[HSE06 ΔSCF on r2SCAN geometries] monoclinic ZrO2 (space group P21/c), F on O's site next to Ti on Zr's site, charge +1, on the O site with 3 Zr at 2.05 to 2.16 Å, atom: Ti with 6 O at 1.88 to 2.29 Å and 1 F at 2.14 Å, part of the defect (remark: such values missed their lab check, which had only other elements): ΔEB(Ti 2p) relative to Ti_Zr (q = 0) = 0.35 eV
[PBEsol ΔSCF on r2SCAN geometries] 4H-SiC (space group P63mc), Ti on Si's site next to interstitial N, 4H polytype, charge -1, on the Si site with 4 C at 1.88 to 1.89 Å and the C site with 4 Si at 1.88 to 1.90 Å, atom: Ti with 1 N at 1.83 Å and 4 C at 2.03 to 2.10 Å, part of the defect (remark: such values missed their lab check, which had only other elements): ΔEB(Ti 2p) relative to Ti_Si (q = 0) = -1.31 eV
[LAK ΔSCF on r2SCAN geometries] stack of HfO2 (monoclinic, (010) orientation) between TiN(001) electrodes with its oxygen content raised by 7.5 atoms/nm², Ti atom (bonded to 3 O at 1.85 to 2.17 Å, 3 N at 2.05 to 2.63 Å and 1 F at 2.47 Å; bonded to the added F; 0.9 Å outside the electrode's outer plane) at interstitial F (0.6 Å outside the electrode's outer plane) in a stack (remark: atoms' shifts narrowly missed their lab check; one small model of the interface; includes a wider rearrangement of the stack; atoms move off their sites): change in the same atom's Ti 2p binding energy on introducing the defect = -0.18 eV
[r2SCAN ΔSCF] beta-gallia (space group C2/m, #12), oxygen–titanium complex (O_i–Ti_Ga), charge +1, on the Ga site with 6 O at 1.94 to 2.07 Å and the O site with 3 Ga at 1.84 to 1.94 Å, atom: Ti with 7 O at 1.90 to 2.14 Å, part of the defect (remark: such values missed their lab check, which had only other elements; less sure, as charge may have moved towards the hole): ΔEB(Ti 2p) relative to Ti_Ga (q = +1) = -0.08 eV, core-hole screening contribution to the Ti 2p binding-energy shift with respect to substitutional Ti_Ga with charge +1 = -0.14 eV
[r2SCAN ΔSCF] monoclinic HfO2(001) between Ti3AlC(001) electrodes, Ti atom (bonded to 1 H at 2.03 Å, 2 C at 2.10 to 2.11 Å and 2 Al at 2.80 to 2.96 Å; bonded to the added H; 4.1 Å into the electrode from the electrode's other outer plane) at interstitial H (4.1 Å into the electrode from the electrode's outer plane) in a stack (remark: atoms' shifts narrowly missed their lab check; one small model of the interface; the stack's own moments are left out): change in the same atom's Ti 2p binding energy on introducing the defect = -0.03 eV
[PBEsol ΔSCF on r2SCAN geometries] orthorhombic-phase Hf0.5Zr0.5O2 with TiN(111) top and bottom electrodes, Ti atom (bonded to 1 H at 1.79 Å, 3 N at 2.06 to 2.12 Å and 1 O at 2.54 Å; bonded to the added H; in the electrode's outer plane that the polarization points away from) at interstitial H (1.8 Å into the orthorhombic Hf0.5Zr0.5O2 from the electrode's outer plane that the polarization points away from) in a stack (remark: atoms' shifts narrowly missed their lab check; one small model of the interface; the stack's own moments are left out): change in the same atom's Ti 2p binding energy on introducing the defect = 0.12 eV, initial-state Ti 2p binding energy shift relative to the same atom in the defect-free structure = 0.03 eV, final-state term of ΔEB(Ti 2p) relative to the same atom in the defect-free model = 0.09 eV